Simulation summary

Compound & Symmetry & Method & Remark & Electron effective mass m* [m0] \\
\hline
BeZn4SSe4 & #160 & DFT (PBEsol) & - & 0.14 \\
CdAg2ZrS4 & #82 & WC & - & 0.61 \\
CsKRb2Na4Te4 & #107 & r2SCAN meta-GGA & - & 0.25 \\
CsLiS & #194 & DFT (PBEsol) & - & 0.33 \\
Ag2Sc4BiAsSe4 & C222 & r²SCAN+rVV10+SOC & doubtful & 1.06 \\
Sc2SiGeTe6 & R3 & HSE06+D3(BJ) & - & 0.55 \\
LiTiRhPb & #216 & r2SCAN meta-GGA & - & 4.31 \\
KLi2P & #160 & SCAN & - & 0.27 \\
AgGaP2S6 & #5 & optB88-vdW & - & 0.32 \\
Cs2Rb2TlBr5 & C2 & HSE06 hybrid DFT & doubtful & 0.70 \\
AlB2N2P & I-4m2 & DFT-LDA & - & 0.33 \\
Li2CdSnTe2Se2 & #42 & DFT (PBEsol) & doubtful & 0.23 \\
Nb4Rh4Ga2BiSb & I-4 & DFT (PBEsol) & doubtful & 0.20 \\
MgGaAlSe2Te2 & C2 & DFT (PBEsol) & doubtful & 0.27 \\
SrB2HfO6 & #167 & DFT (PBEsol) & - & 0.84 \\
BeZn3S4 & I-42m & r2SCAN meta-GGA & - & 0.24 \\
BiAsSe3 & #160 & r²SCAN+D3(BJ) & - & 0.22 \\
AgCd2GaSe4 & #82 & DFT (PBEsol) & doubtful: the gap is so narrow that the bands may be inverted & 0.03 \\
Fr2Ag3Cl5 & #12 & DFT (PBEsol) & - & 0.36 \\
CsRbAu2H6 & #119 & DFT (PBEsol) & doubtful & 0.33 \\
ZnCd2C3N6 & #12 & vdW-DF-cx & doubtful & 0.69 \\
CaSrICl3 & #160 & revTPSS & doubtful: it relaxed to a cell whose proportions differ from the given one's by over 8% & 1.00 \\
CaSnWO6 & #149 & HSE06 hybrid DFT & - & 0.75 \\
Cs2K2OI2 & #139 & MS-B86bl & - & 0.40 \\